Computed values

At the PET-OMat-S (machine-learned potential) level, Co1 Cu1 In1 Ti1 (F-43m) shows an E_form of -0.15 eV per atom.

According to HSE06 hybrid DFT, Mg3ZnZr4Bi4 (I4mm) has an E_form of -0.43 eV per atom.

According to r2SCAN+D3(BJ), Br1 H1 I1 La1 (R3m) has an E_form of -1.85 eV per atom.

According to PET-OMat-S (machine-learned potential), ordered Ti3Mo0.5W0.5Ge2 (C2/m) has an E_form of -0.47 eV per atom.

At the r2SCAN meta-GGA level, As1 La1 Pd1 (P6_3/mmc) shows an E_form of -1.41 eV per atom.

According to GGA-PBEsol, ordered In0.75Ga0.25P0.25As0.75 (Amm2) has an E_form of -0.20 eV per atom.

According to GGA-PBEsol, Al1 Ga1 Se3 (Cc) has an E_form of -0.68 eV per atom.

At the GGA-PBEsol level, Sc2O2S (P-3m1) shows an E_form of -3.14 eV per atom. Measurements on Sc2O2S (hexagonal, P63/mmc) find a formation enthalpy of -1828 kJ/mol (298 K).

According to r2SCAN meta-GGA, InGa3PSb3 (Cm) has an E_form of 0.07 eV per atom.

At the GGA-PBEsol level, LaEu3Po4 (Pm-3m) shows an E_form of -1.37 eV per atom.

At the HSE06 hybrid DFT level, In1 S1 Zr2 (R3m) (remark: doubtful: it includes the strain energy of another functional's geometry) shows an E_form of -1.03 eV per atom.

At the optB86b-vdW level, Ta2TiSi3C6 (P3m1) shows an E_form of -0.04 eV per atom.

According to PBEsol+D3(BJ), B2 C2 Sr1 (I4/mcm) has an E_form of -0.33 eV per atom.

According to GGA-PBEsol, Nb3VSn2 (Amm2) has an E_form of -0.15 eV per atom.

According to rVV10, Hf1 S3 Se3 Sn2 (R3) has an E_form of -0.70 eV per atom.

According to GGA-PBEsol, Ag2 Au1 Pt1 (R3m) has an E_form of -0.02 eV per atom.

At the SCAN level, Y2CuGa (Fm-3m) shows an E_form of -0.52 eV per atom.

At the HSE06 hybrid DFT level, Ag1 Hf1 Mg1 Zr1 (P4mm) (remark: doubtful: it includes the strain energy of another functional's geometry) shows an E_form of -0.12 eV per atom.

According to WC, Rh2 Sc2 Zn1 (Immm) (remark: doubtful: it includes the strain energy of another functional's geometry) has an E_form of -0.81 eV per atom.

At the LAK level, ordered W0.75Mo0.25N (P-6m2) shows an E_form of -0.10 eV per atom.

At the r2SCAN meta-GGA level, Bi3 Ga2 In1 (I-4m2) shows an E_form of -0.03 eV per atom.

According to HSE06 hybrid DFT, H2 Hf1 Se1 (R3m) has an E_form of -0.86 eV per atom.

According to r2SCAN meta-GGA, Nb1 W1 (Pm-3m) has an E_form of -0.03 eV per atom.

At the GGA-PBEsol level, RbAlSbH (P3m1) shows an E_form of -0.35 eV per atom.